DFT results

TlNaCu2Se2 (P-3m1) by r2SCAN meta-GGA → directionally averaged hole effective mass (harmonic mean) 0.475 m₀
Y3LuB4 (Cm), under biaxial strain of -0.8% in the (001) plane by r2SCAN meta-GGA → density of states within about 0.2 eV of the Fermi energy 0.580 states/eV per atom, total energy per atom referenced to zero strain 1.536 meV atom⁻¹, mean in-plane stress (negative in compression) -1.726 GPa